* CaSiBr6 (R-3): PET-MAD-S 1.6 (machine-learned potential) shear modulus (Hill average) 14.77 GPa, Young's modulus (Hill average) 36.98 GPa, elastic constant C11 42.55 GPa, elastic constant C12 9.98 GPa, elastic constant C13 17.70 GPa, elastic constant C33 50.41 GPa
* Ga6AlN2P5 (Cm): PET-OMat-S (machine-learned potential) lowest optical phonon at the zone centre (negative if imaginary) 79.75 cm⁻¹
* Ag2ScInS4 (P2221): MACE-MPA-0 (machine-learned potential) formation energy -0.77 eV/atom
* RbMg4Sb3 (P4/mmm): PBEsol mean electron effective mass 0.36 m_e
* Sc5Ag4Si (P4/mmm): PBEsol (remark: without LO-TO splitting) highest zone-center phonon frequency 273 cm-1
* Al7PAs2Sb4 (R3m): mTASK theoretical smallest direct gap 1.919 eV
* AgPtCuAl5 (P4mm): PBEsol theoretical band gap 0.00 eV
* CsRb2ReO4 (I-42m): r2SCAN energy relative to the I-4 order -9.487 meV/atom
* ordered SnSe0.75Te0.25, free-standing 2D crystal, in-plane εxx = εyy = +2.25%: PBEsol theoretical band gap 0.77 eV
* Hf3Sn2 (P4/mbm): optB88-vdW (remark: without LO-TO splitting) highest zone-center phonon frequency 203 cm-1
* Hf2N2Se (P63/mmc), -0.8% biaxial strain in the (0001) plane: MS0 theoretical smallest direct gap 2.224 eV
* InGaS3 (Cmc21): PET-OMat-S+D3(BJ) (machine-learned potential) volume 22.2 Å³/atom